crystal	symmetry	method	reflectance (450 nm) [%]	reflectance (550 nm) [%]	reflectance (633 nm) [%]	reflectance (650 nm) [%]
La2 Ni2 Rh1	Immm, orthorhombic	r2SCAN	54	57	55	55
Rh2 S6 Ta9	P-62m, hexagonal	r2SCAN	48	47	53	53
HfZrMnRh	F-43m	r2SCAN	54	52	55	56
Bi1 Y5	Cmmm, orthorhombic	r2SCAN	47	46	50	51